Calculated properties

Q: What does r2SCAN+rVV10 give for the band of the symmetric Si-C stretch of CH3 bonded to Si (mixed with the symmetric Si-O stretch of O bonded to two Si; one mode per cell) at the reacting site before the step O-SiMe3* + HfCl4 → O-HfCl3* + SiMe3Cl (earlier: SiMe3(NMe2) binds at O-H and loses NMe2 as HNMe2) on OH-terminated α-cristobalite SiO₂(101) with 4.9 single Si-OH groups per nm² (1.6 nm² cell)?
A: The mean length of the stretching bonds is 1.860 Å and the Cartesian force constant between the bond's two atoms (along the bond) is 15.3 eV/Å².